DFT results

AuGaNi2 (P4/mmm), neutral antisite gold on the nickel sublattice, 32-atom cell, from the pure elements by GGA-PBEsol → E_form 0.5 eV
In4Al3P7 (R3m), neutral Al vacancy (site 2 of 3), 42-atom cell, from the pure elements by SevenNet-l3i5 (machine-learned potential) (remark: doubtful: a label or description may not fit the structure that was computed) → E_form 3.0 eV
HgSe2Sn (R3m), neutral antisite tin on the mercury sublattice, 28-atom cell, from the pure elements by HSE06+D3(BJ) (remark: doubtful: it includes the strain energy of another functional's geometry) → E_form -1.7 eV
Au4In5Sn3 (Fmm2), neutral gold vacancy defect, 24-atom cell, from the pure elements by PET-OMat-S (machine-learned potential) → E_form 1.0 eV